Crystal	Symmetry	System	Method	Result
C	-	ultrathin sheet, +1% uniaxial strain in its plane, at right angles to a shortest lattice vector	PBEsol	lowest ω_opt(Γ) (< 0 if imaginary) 875.4 cm-1
Sn2SSe3	P3m1	+2% biaxial strain in the (0001) plane	PBE+D3(BJ)	length of lattice vector a 3.873 Å; c-axis lattice parameter 11.63 Å; theoretical density 5.566 g/cm^3; mean nearest-neighbour distance 2.708 Å; shortest Sn nearest-neighbour distance 2.650 Å; longest Sn bond length in the first coordination shell 2.741 Å